C$_{2}$Si$_{3}$Sn (P3m1, no. 156), (0001) biaxial strain, ε$_{∥}$ = +1.5%, ε$_{⊥}$ = 0
functional: r²SCAN
mean nearest-neighbour (NN) spacing: 2.036 angstrom
smallest first-neighbour distance of tin: 2.178 angstrom
first-shell Sn bond distance (max.): 2.219 angstrom

SrLi2Pd (Cmcm), on the lattice of SrMg2Pd
functional: r²SCAN
mean nearest-neighbour (NN) spacing: 2.861 angstrom
mean distance between the lithium site and the 6 closest atoms: 2.841 angstrom